| compound | case | method | remark | result |
|---|---|---|---|---|
| SiO₂(101) surface in the α-cristobalite phase with a silanol number of 4.9 OH/nm² (single silanols) | etch step (*O)2(*S)SiF + CH3F(g) → (*O)2SiF2 + *S(CH3) (CH3F breaking the Si-S back bond; S in place of one of the site's O neighbours), 1.63 nm² cell | HSE06-D3(BJ)//r²SCAN+rVV10 with a CCSD(T) cluster correction | r2SCAN+rVV10 missed its lab check on barriers | energy barrier from the adsorbed reactants to the transition state 2.17 eV; E(TS) − E(separated reactants) 1.79 eV |
| silicon dangling-bond defect with one germanium, one oxygen and one silicon neighbor close to the interface of SiO₂ on Si₀.₅Ge₀.₅(001) strained to the silicon lattice constant | 0.7 Å into the Si0.5Ge0.5 from interface 2, total charge +1, reaction: among the atoms of Si-H + H in a bond of the channel, a step that breaks Si-H and Si-H and forms Si-Si and H-H | HISS | one path at one site in one model; the H2 is bound to the site; the same calculation in HSE06 missed its lab check | initial state (IS) energy with the zero set at the noninteracting neutral dangling bond, gas-phase H₂ and Si₀.₅Ge₀.₅ valence-band-edge hole -0.17 eV; relative energy of the final state (zero = isolated neutral dangling bond + H₂ gas + hole at EV of Si₀.₅Ge₀.₅) 0.30 eV |
| beta-Si₃N₄ | P_Si–Hᵢ pair, net spin 0 μB at charge +2 and 1 μB at charge +1, in a metastable form at charge +1 | DD-r²SCAN | one charge is never the lowest (negative U); the pair isn't bound at some charges | (2+/+) charge transition level above the VBM 4.72 eV; (2+/+) charge transition level below the CBM 2.23 eV |
| baddeleyite-type HfO₂ | Bᵢ, charge +2, spin 1/2, about C1 symmetry, nucleus: O with 4 Hf at 2.08 to 2.27 Å, 2.43 Å from the atom with the most spin | DD-PBE0 on HSE06 geometries | this charge is never the stable one | ¹⁷O hyperfine coupling (Axx + Ayy + Azz)/3 -34.6 MHz; oxygen-17 anisotropic hyperfine constant b, defined by A∥ = a + 2b -7.47 MHz; CQ(¹⁷O) -1.31 MHz; ∫(ρ↑ − ρ↓) dV over the atom's Voronoi cell 0.061 electrons |